Calculated properties

Calculations on the initial uptake of MoOCl4 after the inhibitor 3-hexyne (100 Pa; a layer with a one-molecule gap in each cell wherever it stays) on bare Mo(110) versus amorphous SiO2 with 4.1 OH per nm² (precursor at 10 Pa) with transition-state theory on r2SCAN+rVV10 (no better than guessing on published processes) (remark: this method missed its lab check on sticking probabilities; first steps on ideal surfaces, not a film's selectivity; one patch of a glass that a learned potential made; the slab has a lower form; this approach missed its lab check on selectivity; uptake on Mo(110) may be too high) yield a log10[uptake rate on Mo(110) / uptake rate on SiO2] at 250 °C of 1.2, a log10[uptake rate on Mo(110) / uptake rate on SiO2] at 400 °C of 1.8 and a log10[uptake rate on Mo(110) / uptake rate on SiO2] at 550 °C of 2.3.